DFT results

With DFT-r2SCAN, we obtain for Al2 Au4 In1 La1 (space group R3̄m, rhombohedral) a reflectance at a wavelength of 450 nm of 67 %, a reflectance at a wavelength of 550 nm of 62 %, a reflectance at a wavelength of 633 nm of 58 % and a reflectance at a wavelength of 650 nm of 57 %. With DFT-r2SCAN, we obtain for Ti2AuGa (space group P4/mmm) a reflectance at a wavelength of 450 nm of 49 %, a reflectance at a wavelength of 550 nm of 50 %, a reflectance at a wavelength of 633 nm of 49 % and a reflectance at a wavelength of 650 nm of 49 %.